DFT results

α-cristobalite SiO2(101) surface with 4.9 single silanol groups per nm², band of the bend of CH bonded to two C and Ru (mixed with the C-C stretch of CH bonded to two C and Ru; the 3rd highest in wavenumber of 5 such; 2 modes per cell) at the reacting site before the step O-Ru(C5H5)* + HCOOH → O-Ru(O2CH)* + CpH (earlier: RuCp2 binds at O-H and loses Cp as CpH), computational cell 1.6 nm² in area
functional: DFT-PBEsol
remark: such values missed their lab check in r2SCAN+rVV10
harmonic wavenumber (intensity-weighted mean): 1025 cm-1